DFT results

Compound  Space group  Functional  Remark  Highest Γ-point phonon frequency [cm⁻¹]
C20H14F4O4  P-1  r2SCAN+D3(BJ)  without LO-TO splitting  3242